DFT results

the fourth intermediate in the aqueous cleavage of the Zr-O bond of Zr(OH)3-OZr(OH)3 (a cluster model of ZrO2) by HF2⁻, 3 further explicit waters, etchant at 1 mol/L, a path on which the metal first binds the new group; at this point: with the bond whole and a new group other than water on the metal; ωB97M-V/SMD//B3LYP-D4; Wiberg bond order (WBO) of the zirconium–oxygen bond to the leaving group: 0.19; IAO net charge q(Zr) of the central atom: 1.75 e; net atomic charge of the leaving O from IAO population analysis: -0.69 e
the second transition state in the aqueous cleavage of the Zr-O bond of Zr(OH)3-OSi(OH)3 (a cluster model of a silicate of Zr) by F⁻, 3 further explicit waters, etchant at 1 mol/L, a path on which the metal first binds the new group; at this point: 2 H transfers; ωB97M-V/SMD//B3LYP-D4; Wiberg bond order (WBO) of the zirconium–oxygen bond to the leaving group: 0.35; IAO net charge q(Zr) of the central atom: 1.75 e; net atomic charge of the leaving O from IAO population analysis: -0.96 e
the second transition state in the aqueous cleavage of the Zr-O bond of Zr(OH)3-OZr(OH)3 (a cluster model of ZrO2) by two HF, 3 further explicit waters, etchant at 1 mol/L, its parts already together, a path on which the metal first binds the new group; at this point: Zr-F forms and 2 H transfers; ωB97M-V/SMD//B3LYP-D4; Wiberg bond order (WBO) of the zirconium–oxygen bond to the leaving group: 0.45; IAO net charge q(Zr) of the central atom: 1.84 e; net atomic charge of the leaving O from IAO population analysis: -0.83 e; WBI of the forming Zr–F bond: 0.04
transition state in the aqueous cleavage of the Zr-O bond of Zr(OH)3-OSi(OH)3 (a cluster model of a silicate of Zr) by water, 3 further explicit waters, in pure water, hydrolysis; at this point: Zr-O breaks; ωB97M-V/SMD//B3LYP-D4; Wiberg bond order (WBO) of the zirconium–oxygen bond to the leaving group: 0.05; IAO net charge q(Zr) of the central atom: 1.80 e; net atomic charge of the leaving O from IAO population analysis: -0.90 e
fifth transition state in the aqueous cleavage of the Zr-O bond of Zr(OH)3-OZr(OH)3 (a cluster model of ZrO2) by H3PO4, 3 further explicit waters, etchant at 1 mol/L, a path on which the metal first binds the new group; at this point: Zr-O breaks; ωB97M-V/SMD//B3LYP-D4; Wiberg bond order (WBO) of the zirconium–oxygen bond to the leaving group: 0.06; IAO net charge q(Zr) of the central atom: 1.78 e; net atomic charge of the leaving O from IAO population analysis: -0.83 e
aqueous Zr(OH)3-OSi(OH)3, before any attack on the bond shown by the dash; ωB97M-V/SMD//B3LYP-D4; Wiberg bond order (WBO) of the zirconium–oxygen bond to the leaving group: 0.78; IAO net charge q(Zr) of the central atom: 1.87 e; net atomic charge of the leaving O from IAO population analysis: -0.96 e; E(HOMO): -11.077 eV; LUMO energy (may be a diffuse state): 0.472 eV
intermediate species in Zr–O bond rupture via HBr attack on Zr(OH)3-OZr(OH)3 (a molecular model of ZrO2) in aqueous medium, 3 further explicit waters, etchant at 1 mol/L, its parts already together, a path on which the metal first binds the new group; at this point: with the bond whole and a new group other than water on the metal; ωB97M-V/SMD//B3LYP-D4; Wiberg bond order (WBO) of the zirconium–oxygen bond to the leaving group: 0.48; IAO net charge q(Zr) of the central atom: 1.64 e; net atomic charge of the leaving O from IAO population analysis: -0.82 e; Wiberg bond order of the new Zr–Br bond: 0.51
first transition state (TS1) in the aqueous reaction of Cl⁻ with Zr(OH)3-OZr(OH)3 (ZrO2 model cluster, Zr-O scission), 3 further explicit waters, etchant at 1 mol/L, a path on which the metal first binds the new group; at this point: Zr-Cl forms; ωB97M-V/SMD//B3LYP-D4; Wiberg bond order (WBO) of the zirconium–oxygen bond to the leaving group: 0.40; IAO net charge q(Zr) of the central atom: 1.76 e; net atomic charge of the leaving O from IAO population analysis: -0.85 e; WBI of the forming Zr–Cl bond: 0.11